Computed values

r2SCAN meta-GGA run on SrMg3Cu2 (P6/mmm) finished: calculated density = 3.596 g/cc, average nearest-neighbour interatomic distance = 2.855 Å, lattice parameter a = 6.051 Å, c-axis lattice parameter = 4.188 Å, average Cu-site bond length (6 nearest neighbors) = 2.727 Å
r2SCAN meta-GGA run on NbV₃Ni₂ (No. 42) finished: formation enthalpy = -0.06 eV per atom
PET-MAD-S 1.6 (machine-learned potential) run on Ra₂BaSr₃Se₆ (No. 8) finished: Hill-averaged shear modulus G_H = 24.19 GPa, modulus of elasticity (Hill average) = 60.07 GPa, highest Gamma-point phonon wavenumber of the calculated cell = 180.5 cm^-1, excess enthalpy over a mechanical mixture of P-3m1 RaSr₂Se₃ and P-3m1 RaBa₂Se₃ = 4.807 meV atom⁻¹, ν_H = 0.242, isotropic aggregate V_P = 3.665 km s⁻¹
MS2 run on Ba₂STe (No. 123) finished: V/N = 38.4 Å³/atom